Simulation summary

| Crystal | Case | Theory | Remark | Minimum Ni–Al bond length [Å] | Longest Ni-Al bond distance [Å] | Smallest bonded Ni–Ni distance [Å] | Longest Ni–Ni bond length [Å] | Ni–Mg bond length to the adsorbate [Å] |
|---|---|---|---|---|---|---|---|---|
| pristine NiAl (110) facet | surface Ni atom (bonded to 6 Al and 4 Ni, and to Mg of the adsorbate; 0.1 Å below the adsorbate-free surface's top heavy atom; one of 2 alike) beside adsorbed MgCp2 (with a ligand detached from its metal), coverage 1.08 × 10¹⁴ cm⁻² | r²SCAN+rVV10 | partly dissociated, with a bond stretched by over 18% | 2.40 | 2.50 | 2.75 | 2.92 | 2.87 |